Within r²SCAN, the tetragonal InAuTe2(001) surface (I-42m) (20.7 Å film) is found to have a conduction band minimum below the vacuum level of 4.22 eV. Within GGA-PBEsol, the (11-20) surface of CdInSbS (R3m) (11.0 Å film) is found to have an ionization energy of 4.94 eV. Within r²SCAN, SrAuP (Cmc21) is found to have an E_form of -0.96 eV per atom. Within MEAM (force field), tetragonal Pd8Fe (I4/mmm) is found to have a lowest zone-centre optic mode frequency (negative when imaginary) of 106.0 cm-1. orthorhombic Co2Ba2SiGe (Imma) was studied in GGA-PBEsol, where its average volume per atom equals 25.3 A^3/atom. Within r²SCAN+rVV10, a neutral Te-site vacancy (next to 3 W) in monoclinic W3TaSe5Te3 (Pm) (24-atom cell, from the pure elements) is found to have a formation enthalpy of 3.05 eV. the monoclinic AlGa4N3P2(100) surface (C2) (3.8 Å film) was studied in HSE, where its calculated energy gap equals 0.43 eV. Within GGA-PBEsol, a neutral Hf-site vacancy in tetragonal CuMoTiHf (P4mm) (32-atom cell, from the pure elements) is found to have a formation enthalpy of 3.44 eV. rhombohedral ordered GaSe0.5S0.5 (R3m) was studied in PET-OMAD-S (machine-learned potential) (remark: doubtful: it includes the strain energy of another functional's geometry), where its E_form equals -0.60 eV per atom. The (101) surface of SrLa4 (I4/mmm) (11.0 Å film) was studied in r²SCAN, where its mean nearest-neighbour distance equals 3.593 angstrom, its separation of the film's two opposite outermost atomic planes equals 9.984 angstrom and its minimum atomic pair distance r_min equals 3.491 angstrom. Zr incorporated on the Sr sublattice in hexagonal Zn5Sr (P6/mmm) (1 in 6) was studied in r²SCAN+D3(BJ), where its substitution energy E_sub equals 0.43 eV. Cd incorporated on the In sublattice in rhombohedral Ga5InP6 (R3) (1 in 4) was studied in SOGGA (remark: doubtful: it includes the strain energy of another functional's geometry), where its substitution energy E_sub equals 0.93 eV.